Compound, Symmetry, Functional, "E_mix (ref. InAlS3 and InAlTe3, both Cmc21) [meV per atom]"
AlInTe2S, No. 8, PBEsol+D3(BJ), 44.93